{"compound": "rutile TiO2 with 2 Al_Ti and 1 V_O per 8-f.u. cell", "system": "(110) film, biaxial strain ε = -1%, minimum-energy configuration among those sampled, Cm space group", "method": "DFT-PBEsol", "remark": "not checked against measurements", "ω_min of the optical phonons at Γ (23-atom cell, nonanalytic term excluded) [cm-1]": 108, "Gamma-point frequency of the top optical branch (23-atom cell, nonanalytic term omitted) [cm-1]": 862}
{"compound": "rutile TiO2 with 1 Al for Ti and 1 F for O in 8 formula units", "system": "lowest arrangement found, (001) film at -2% biaxial strain, space group Cm", "method": "DFT-PBEsol", "remark": "not checked against measurements", "ω_min of the optical phonons at Γ (24-atom cell, nonanalytic term excluded) [cm-1]": 64, "Gamma-point frequency of the top optical branch (24-atom cell, nonanalytic term omitted) [cm-1]": 838}
{"compound": "a (110) superlattice of rock-salt MgO and CaO", "system": "1 and 1 cation planes in turn, stress-free, space group P4/mmm", "method": "DFT-PBEsol", "remark": "not checked against measurements", "ω_min of the optical phonons at Γ (8-atom cell, nonanalytic term excluded) [cm-1]": 116, "Gamma-point frequency of the top optical branch (8-atom cell, nonanalytic term omitted) [cm-1]": 500}
{"compound": "Mg-doped anatase TiO2 (1 Mg substituting for Ti and 1 interstitial Mg per 8 formula units)", "system": "relaxed to zero stress, lowest-energy configuration sampled, SG P1", "method": "DFT-PBEsol", "remark": "not checked against measurements", "ω_min of the optical phonons at Γ (25-atom cell, nonanalytic term excluded) [cm-1]": 83, "Gamma-point frequency of the top optical branch (25-atom cell, nonanalytic term omitted) [cm-1]": 815}
{"compound": "(In + Sb)-doped rutile TiO2 (8-f.u. cell, Ti sites substituted with 1 In and 1 Sb)", "system": "minimum-energy configuration among those examined, no residual stress, sp. gr. Cm", "method": "DFT-PBEsol", "remark": "not checked against measurements", "ω_min of the optical phonons at Γ (24-atom cell, nonanalytic term excluded) [cm-1]": 77, "Gamma-point frequency of the top optical branch (24-atom cell, nonanalytic term omitted) [cm-1]": 788}
{"compound": "perovskite SrTiO3 with 3 Ba for Sr in 4 formula units", "system": "lowest arrangement found, (111) film at +2% biaxial strain, space group Pm", "method": "DFT-PBEsol", "remark": "not checked against measurements; for one orientation of the dopants", "ω_min of the optical phonons at Γ (20-atom cell, nonanalytic term excluded) [cm-1]": 77, "Gamma-point frequency of the top optical branch (20-atom cell, nonanalytic term omitted) [cm-1]": 768}
{"compound": "Zr-substituted perovskite SrTiO3 (1 Zr on Ti sites per 4 formula units)", "system": "epitaxial (111) film, +2% in-plane biaxial strain, P1 symmetry", "method": "DFT-PBEsol", "remark": "not checked against measurements; for one orientation of the dopants", "ω_min of the optical phonons at Γ (20-atom cell, nonanalytic term excluded) [cm-1]": 36, "Gamma-point frequency of the top optical branch (20-atom cell, nonanalytic term omitted) [cm-1]": 793}
{"compound": "SrTiO3 (perovskite, 4 f.u.) with Ga-for-Ti substitution (×1) and interstitial H (×1)", "system": "lowest in energy of the configurations tested, no applied stress, space group Pm", "method": "DFT-PBEsol", "remark": "not checked against measurements", "ω_min of the optical phonons at Γ (21-atom cell, nonanalytic term excluded) [cm-1]": 48, "Gamma-point frequency of the top optical branch (21-atom cell, nonanalytic term omitted) [cm-1]": 3194}
{"compound": "anatase TiO2 with 1 Si for Ti in 8 formula units", "system": "(001) film at -2% biaxial strain, space group P-42m", "method": "DFT-PBEsol", "remark": "not checked against measurements", "ω_min of the optical phonons at Γ (24-atom cell, nonanalytic term excluded) [cm-1]": 42, "Gamma-point frequency of the top optical branch (24-atom cell, nonanalytic term omitted) [cm-1]": 861}
{"compound": "Ba-substituted perovskite SrTiO3 (4 Ba on Sr sites per 8 formula units)", "system": "one quasi-random cell, (001) film at -1% biaxial strain, space group P42mc", "method": "DFT-PBEsol", "remark": "not checked against measurements; for one orientation of the dopants", "ω_min of the optical phonons at Γ (40-atom cell, nonanalytic term excluded) [cm-1]": 70, "Gamma-point frequency of the top optical branch (40-atom cell, nonanalytic term omitted) [cm-1]": 804}
{"compound": "anatase TiO2 with 7 Ti replaced by Ge in a supercell of 8 formula units", "system": "SG P-42m, 1 SQS cell, unstressed", "method": "DFT-PBEsol", "remark": "not checked against measurements", "ω_min of the optical phonons at Γ (24-atom cell, nonanalytic term excluded) [cm-1]": 89, "Gamma-point frequency of the top optical branch (24-atom cell, nonanalytic term omitted) [cm-1]": 808}
{"compound": "Ba-substituted perovskite SrTiO3 (3 Ba on Sr sites per 8 formula units)", "system": "stress-free monoclinic Cm structure, one SQS configuration", "method": "DFT-PBEsol", "remark": "not checked against measurements", "ω_min of the optical phonons at Γ (40-atom cell, nonanalytic term excluded) [cm-1]": 75, "Gamma-point frequency of the top optical branch (40-atom cell, nonanalytic term omitted) [cm-1]": 808}
{"compound": "TiO2 (anatase, 8 f.u.) with Ga on 2 of the Ti sites and Cl on 2 of the O sites", "system": "relaxed to zero stress, lowest-energy configuration sampled, SG P21", "method": "DFT-PBEsol", "remark": "not checked against measurements; the anatase cell is probably only metastable", "ω_min of the optical phonons at Γ (24-atom cell, nonanalytic term excluded) [cm-1]": 64, "Gamma-point frequency of the top optical branch (24-atom cell, nonanalytic term omitted) [cm-1]": 861}
{"compound": "perovskite compound KNbO3", "system": "pseudomorphic (001) layer, equibiaxial strain 0%, crystal symmetry R3m", "method": "DFT-PBEsol", "remark": "not checked against measurements", "ω_min of the optical phonons at Γ (20-atom cell, nonanalytic term excluded) [cm-1]": 109, "Gamma-point frequency of the top optical branch (20-atom cell, nonanalytic term omitted) [cm-1]": 888}
{"compound": "perovskite SrTiO3 with 1 La for Sr and 1 Al for Ti in 4 formula units", "system": "lowest arrangement found, (110) film at 0% biaxial strain, space group P1", "method": "DFT-PBEsol", "remark": "not checked against measurements; for one orientation of the dopants", "ω_min of the optical phonons at Γ (20-atom cell, nonanalytic term excluded) [cm-1]": 53, "Gamma-point frequency of the top optical branch (20-atom cell, nonanalytic term omitted) [cm-1]": 814}
{"compound": "rutile TiO2 with 1 Si for Ti in 8 formula units", "system": "(110) film clamped to the lattice of MoO2, space group Cm", "method": "DFT-PBEsol", "remark": "not checked against measurements; for one orientation of the dopants", "ω_min of the optical phonons at Γ (24-atom cell, nonanalytic term excluded) [cm-1]": 25, "Gamma-point frequency of the top optical branch (24-atom cell, nonanalytic term omitted) [cm-1]": 826}